Simulation summary

Within PET-OMat-S (machine-learned potential), Na2PbI4 [Cmmm] (+2.4% biaxial strain in the (001) plane) is found to have an energy relative to the unstrained cell of 2.558 meV/atom and a mean in-plane stress, positive in tension of 0.393 GPa.

Within r2SCAN+rVV10, Sc6AlN7 [Immm] (+1.6% biaxial strain in the (001) plane, other dimensions held) is found to have an energy relative to the unstrained cell of 9.384 meV/atom and a mean in-plane stress, positive in tension of 8.319 GPa.